ordered Sc₀.₅Ga₀.₂₅Al₀.₂₅N in Pm, Zn at the Ga position, 1 in 4 | r2SCAN+rVV10 (remark: doubtful: it includes the strain energy of another functional's geometry) | substitution energy 2.6 eV
delafossite LaCuO₂ in R3̄m, Mo at the Cu position, 1 in 8 | r²SCAN | net spin moment of the cell 5 μB
HfCrRuAl in F4̄3m | r2SCAN+rVV10 | computed widest gap near the Fermi level 0.284 eV | computed gap between filled and empty levels 0.284 eV
HfTiGaC in P3̄m1, Ge at the C position (next to 6 Ti), 1 in 8 | MS1 | density of states within about 0.4 eV of the Fermi level 0.370 states/eV per atom
CaCu4Zn2 in I4/mmm, (101) surface, 3.9 Å film | r²SCAN | surface energy 1.4 J/m²
ScPdAuZn(110) surface in F4̄3m, 11.3 Å film | HSE | computed band gap 0.0 eV
Pb₄SnSe₃S₂ in Cm | SOGGA | volume 26 Å³ per atom
Pd2NiAu in R-3m | SevenNet-0 (machine-learned potential) | volume 15 Å³ per atom
Sc2FeAg in P4/mmm, neutral Ag interstitial, 32-atom cell | r²SCAN | density of states within about 0.4 eV of the Fermi level 0.457 states/eV per atom
BeGaAlTe4 in I-4, neutral Te vacancy, 35-atom cell, from the pure elements | HSE | formation energy 2.6 eV
Ge₁₁Si in C2 | HSE | computed widest gap near the Fermi level 0.800 eV | computed gap between filled and empty levels 0.800 eV
La3Cu2Zn in P4/mmm, (110) surface, 7.7 Å film | r²SCAN | surface energy 0.9 J/m²